Simulation summary

We ran r²SCAN+U on SrLaNiO4 (space group #107) (remark: the magnetic order is undecided) and found that its magnetic moment is 0.14 μB/atom. We ran r2SCAN on Ce2Co15Al2 (space group #166) and found that its magnetic moment is 1.14 μB/atom. We ran HSE06 on CaGa2O(BO3)2 (space group #155) and found that its magnetic moment is 0.00 μB/atom. We ran HSE06 on Lu3CN (space group P3m1) and found that its magnetic moment is 0.00 μB/atom. When Cs16Lu5Al11O32 (space group #1) is calculated with HSE06, the magnetic moment is 0.00 μB/atom. We ran PBE on fluorite-type PtAl2 and found that its magnetic moment is 0.00 μB/atom. We ran r2SCAN on LiAlH2 (space group #15) and found that its magnetic moment is 0.00 μB/atom. When CsTlI4 (space group #140) is calculated with r²SCAN+rVV10, the magnetic moment is 0.00 μB/atom. We ran r²SCAN+rVV10 on HfS3 (space group #194) and found that its magnetic moment is 0.00 μB/atom. We ran rev-vdW-DF2 on Zr2C (space group #166) and found that its magnetic moment is 0.00 μB/atom. We ran r²SCAN+rVV10 on LaAuSb2 (space group #129) and found that its magnetic moment is 0.00 μB/atom. When Fe4Al3CrO12 (space group R3) is calculated with r²SCAN+U, the magnetic moment is 0.00 μB/atom.